{"compound": "PF₂O/Rh(211)", "method": "rev-vdW-DF2", "smallest bond length between O of the adsorbate and Rh of the surface [Å]": 2.19, "smallest bond length between P of the adsorbate and Rh of the surface [Å]": 2.24, "O–P bond distance in the adsorbate [Å]": 1.59, "P–F bond distance in the adsorbate [Å]": 1.59}